HfIrCu (space group Cmcm, No. 63), +1.6% isotropic strain within the (010) plane / HSE06 / theoretical E$_{g}$ 0.00 eV
BaCaY$_{4}$O$_{8}$ (space group F$\bar{4}$3m, No. 216) / BEEF-vdW / theoretical E$_{g}$ 3.89 eV